Calculated properties

| formula | space group | system | functional | remark | result |
|---|---|---|---|---|---|
| the reaction MoO(C6H6)* → Mo(C6H6)* + O* on Mo(111) | - | - | harmonic transition-state theory on optB88-vdW//rev-vdW-DF2 | the same calculation in rev-vdW-DF2 missed its lab check on barriers | log10 of the forward rate constant in s⁻¹ (200 °C) 5.7; log10 of the forward rate constant in s⁻¹ (300 °C) 7.0; log10 of the forward rate constant in s⁻¹ (400 °C) 7.9; log10 of the backward rate constant in s⁻¹ (300 °C, per site at unit coverages) 6.3 |
| InGaZnO4 in the amorphous phase | - | Zn atom (neighbours O at 1.96, 2.01, 2.04 and 2.21 Å; H at 1.66 Å; nearest metal Ga at 2.91 Å; 1.66 Å from the defect) at interstitial H (charge 0; as H on metal; nearest metals Zn at 1.7 Å, Ga at 2.4 Å, In at 2.7 Å, Zn at 2.8 Å and Ga at 2.9 Å) | HSE06 on r2SCAN geometries | a learned potential made the glass; the structure isn't a minimum in HSE06; this form is never the stable one in HSE06 | net s spin on the atom (in its PAW sphere) 0.005 electrons; net p spin on the atom (in its PAW sphere) 0.019 electrons; net d spin on the atom (in its PAW sphere) 0.074 electrons |
| monoclinic HfO2 | P2_1/c | La incorporated on the Hf sublattice complexed with an O vacancy (La_Hf–V_O), charge -2, spin 1/2, on the O site with 3 Hf at a mean 2.08 Å, about C1 symmetry, nucleus: Hf with 7 O at 2.05 to 2.24 Å, 3.53 Å from the atom with the most spin | PBEsol on HSE06 geometries | - | net spin on the atom (in its Voronoi cell) 0.007 electrons |
| Sn2Zr | Fddd | r²SCAN geometry, a < b < c setting | PBEsol | - | mean Fermi velocity 7.42 ×10⁵ m/s |
| dissociation of gaseous LuF into Lu and F atoms | - | - | ωB97M-V//ωB97X-D3(BJ) | not checked against measurements; includes a large, rough spin-orbit shift; an atom's spin-orbit lowering may be too small | bond dissociation energy at 0 K 7.33 eV |
| BuSH adsorbed on bare C54-TiSi2(001) | - | coverage 0.64 per nm², intact | r2SCAN+rVV10 | the thin slab distorts; the surface is metastable, as it has a lower form | shortest bond from adsorbate S to surface Ti 2.57 Å; largest change in S-C bond length on adsorption 0.019 Å; largest change in C-H bond length on adsorption 0.014 Å |
| amorphous Al2O3 with 7.2 F per nm² | - | ligand transfer F* + TiCl4 → Cl* + TiFCl3, which hands Cl to a top Al atom (originally bonded to 2 O and 2 F), 1.11 nm² cell | r2SCAN+rVV10 | one patch of a glass that a learned potential made; the surface is metastable, as it has a lower form | zero-point correction to the activation barrier (from the adsorbed state) -0.04 eV; zero-point correction to the transition-state energy (relative to the separated reactants) 0.01 eV; zero-point correction to the adsorption energy before reaction 0.05 eV; zero-point correction to the reaction energy (from the separated reactants to the separated products) -0.01 eV |
| 5-atom W cluster on CH3-covered Si(111) with full coverage of one CH3 on each top-layer Si atom | - | energetically preferred 3D or upright adsorption geometry | r2SCAN+rVV10 | - | shortest W-W distance within the cluster 2.29 Å; shortest distance to a surface H atom 2.12 Å; net Bader charge on the cluster 0.18 e; net Hirshfeld spin moment on the cluster 1.8 μB; adhesion energy against the free cluster frozen in this shape (positive if bound) 1.34 eV |